DFT results

bare bixbyite-type In$_2$O$_3$(111), reaction InCl3(CO)* + CO(g) → InCl3(CO)2* at a top In atom (originally bonded to 5 O), surface unit cell of 1.78 nm² by HSE06-D3(BJ)//r2SCAN+rVV10 (remark: not checked against measurements; a state may be metastable) => reaction energy for uptake of the ligand -0.23 eV
In ad-cluster of 3 atoms on Al(111), non-reacted adsorption configuration by r2SCAN+rVV10 (remark: this method missed its lab check) => energy of the heaped or upright form less the flat-lying form 0.81 eV